ScPaSr2Sb4 (space group P2/m, no. 10) by r2SCAN+rVV10 -> electrons per atom (filled shells, Pa 6d) 3.0, electrons per atom (filled shells, Pa 5f) 1.6, band centre from the valence band top (filled shells, Pa 5f) -0.85 eV, electrons per atom (filled shells, Sc 3d) 1.7, band centre from the valence band top (filled shells, Sc 3d) -1.48 eV, electrons per atom (filled shells, Sb 5s) 1.6
Ga2Cu9La3 (space group Immm, no. 71) by DFT (r2SCAN) -> electrons per atom (filled shells, Ga 4s) 1.3, band centre from the Fermi level (filled shells, Ga 4s) -6.57 eV, electrons per atom (filled shells, Ga 4p) 2.6, band centre from the Fermi level (filled shells, Ga 4p) -3.07 eV
PtMoTiZr (space group F-43m, no. 216) by DFT (r2SCAN) -> electrons per atom (filled shells, Zr 4d) 3.0, band centre from the Fermi level (filled shells, Zr 4d) -2.81 eV, electrons per atom (filled shells, Ti 3d) 2.7, band centre from the Fermi level (filled shells, Ti 3d) -2.07 eV, electrons per atom (filled shells, Mo 4d) 5.6, band centre from the Fermi level (filled shells, Mo 4d) -1.76 eV
Pd3Ca2As5 (space group Ibam, no. 72) by DFT (r2SCAN) -> electrons per atom (filled shells, Pd 4d) 9.2, band centre from the Fermi level (filled shells, Pd 4d) -3.68 eV, electrons per atom (filled shells, As 4s) 1.7, band centre from the Fermi level (filled shells, As 4s) -11.27 eV, electrons per atom (filled shells, As 4p) 3.7, band centre from the Fermi level (filled shells, As 4p) -3.85 eV
InAgSbSe4 (space group Imma, no. 74) by r2SCAN+rVV10 -> electrons per atom (filled shells, Ag 4d) 9.8, band centre from the Fermi level (filled shells, Ag 4d) -3.76 eV, electrons per atom (filled shells, In 5s) 1.0, band centre from the Fermi level (filled shells, In 5s) -6.35 eV, electrons per atom (filled shells, In 5p) 1.6, electrons per atom (filled shells, Sb 5s) 1.8
Cd2TlNaO4 (space group I4/mmm, no. 139) by DFT (r2SCAN) -> electrons per atom (filled shells, Tl 6s) 0.9, band centre from the valence band top (filled shells, Tl 6s) -5.31 eV, electrons per atom (filled shells, Tl 6p) 0.8, band centre from the valence band top (filled shells, Tl 6p) -3.08 eV, electrons per atom (filled shells, Cd 4d) 9.9, band centre from the valence band top (filled shells, Cd 4d) -6.92 eV
Sn7Pt2Ba3 (space group Cmmm, no. 65) by DFT (r2SCAN) -> electrons per atom (filled shells, Ba 5p) 6.0, band centre from the Fermi level (filled shells, Ba 5p) -13.54 eV, electrons per atom (filled shells, Pt 5d) 9.1, band centre from the Fermi level (filled shells, Pt 5d) -3.39 eV, electrons per atom (filled shells, Sn 5s) 1.6, band centre from the Fermi level (filled shells, Sn 5s) -7.08 eV
Zn9Ag2Pd (space group P-1, no. 2) by DFT (r2SCAN) -> electrons per atom (filled shells, Pd 4d) 9.6, band centre from the Fermi level (filled shells, Pd 4d) -3.34 eV, electrons per atom (filled shells, Ag 4d) 9.8, band centre from the Fermi level (filled shells, Ag 4d) -5.60 eV, electrons per atom (filled shells, Zn 3d) 10, band centre from the Fermi level (filled shells, Zn 3d) -7.83 eV